{"compound": "cubic Si", "space_group": "#227", "system": "brittle cleavage along a (111) sheet of N solutes occupying Si lattice sites, 1.95 N atoms/nm² (1 per 4 primitive surface cells), charge-neutral supercell, cleaved between atomic layers 2.36 Å apart", "method": "r²SCAN+rVV10 on r²SCAN geometries", "remark": "not checked against measurements; may depend on the slab's thickness; less certain, as the guest may lift the face's reconstruction", "segregation energy per N atom from the bulk to the relaxed fracture surface (negative for an embrittler) [eV]": -1.38, "relative change in relaxed W_sep vs. the pure crystal [%]": -13.0, "relaxed W_sep (total for the two surfaces) [J m⁻²]": 2.87}